DFT-HSE06 predicts that ScIn2AlN4 (P2/m) (remark: doubtful: it includes the strain energy of another functional's geometry) has a formation energy of -0.63 eV/atom. SOGGA11 gives In₇PSb₆ (I4̄m2, #119) a formation energy of 0.03 eV/atom. DFT-PBEsol predicts that NbTi₂Ru (P4/mmm, #123) has a formation energy of -0.36 eV/atom. rev-vdW-DF2 gives Cd₂ZnSeTe₂ (Cm, #8) (remark: doubtful: it includes the strain energy of another functional's geometry) a formation energy of -0.54 eV/atom. DFT-r2SCAN predicts that WSn₃S₆Te₂ (P3m1, #156) (remark: doubtful: it includes the strain energy of another functional's geometry) has a formation energy of -0.18 eV/atom. DFT-PBEsol predicts that Zn₂Sn₂AsBi₂Sb (P1, #1) has a formation energy of 0.02 eV/atom. DFT-r2SCAN gives BaCa₃BiTe₂Br (Immm, #71) a formation energy of -1.75 eV/atom. DFT-PBEsol predicts that CaSnSeO₆ (P312, #149) has a formation energy of -1.62 eV/atom. WC predicts that Ca3Al4Cd2 (P-62m) (remark: doubtful: it includes the strain energy of another functional's geometry) has a formation energy of -0.30 eV/atom. HSE06+D3(BJ) gives TaReS₂Se₂ (P3m1, #156) a formation energy of -0.71 eV/atom. DFT-r2SCAN gives Na₂AlGaSe₄ (I4̄2m, #121) a formation energy of -1.10 eV/atom. TM gives Ga₂SSe₂ (Cm, #8) (remark: doubtful: the cell isn't fully relaxed) a formation energy of -0.62 eV/atom. rVV10 gives MgTiAuCu (F4̄3m, #216) a formation energy of -0.30 eV/atom. DFT-HSE06 gives LiMg (P-6m2) (remark: doubtful: it includes the strain energy of another functional's geometry) a formation energy of -0.03 eV/atom. DFT-PBEsol predicts that Lu₂PdAg (P4/mmm, #123) has a formation energy of -0.62 eV/atom. DFT-PBEsol predicts that In4Se5S (Pm) has a formation energy of -0.51 eV/atom. DFT-PBEsol predicts that ScInN₂ (Amm2, #38) has a formation energy of -0.89 eV/atom. GAM gives K₂Zn₂AsSb (P6̄m2, #187) a formation energy of -0.24 eV/atom. TM predicts that BP (P6̄m2, #187) has a formation energy of 0.81 eV/atom. Experiment gives BP (phase not stated) a formation enthalpy of -27.6 kcal/mol (298 K, crystalline, fluorine bomb calorimetry). DFT (LDA) predicts that Sn₂TeSe₄S₂ (C2, #5) has a formation energy of -0.24 eV/atom. PET-OMat-S (machine-learned potential) gives K₂Na₂ZrS₃Se (Cm, #8) a formation energy of -1.33 eV/atom. TM gives CsLiCdTe₂ (I4̄m2, #119) a formation energy of -0.92 eV/atom. DFT-r2SCAN gives In2PSb (Pmn21) a formation energy of -0.26 eV/atom. r²SCAN+rVV10 predicts that La₂NiSb (Amm2, #38) has a formation energy of -0.75 eV/atom.